Crystal  System  Method  Remark  Bond cleavage energy at 0 K [eV]
the gas-phase dissociation Mg(OEt) → Mg + OEt  -  B2GP-PLYP-D3(BJ)//ωB97X-D3(BJ)  not checked against measurements; a structure keeps a stray imaginary mode  2.54
the gas-phase dissociation EtCOOH → CH3CH2CO + OH  parent molecule: propionic acid  CCSD(T)//ωB97X-D3(BJ)  not checked against measurements  4.63
reaction POBr(g) → PBr(g) + O(g)  -  B2GP-PLYP-D3(BJ)//ωB97X-D3(BJ)  not checked against measurements  6.36
gas-phase dissociation FeCp(OH) → Fe(OH) + Cp  -  PBE0-D3(BJ)//ωB97X-D3(BJ)  not checked against measurements; a ground state's spin is unsure  3.54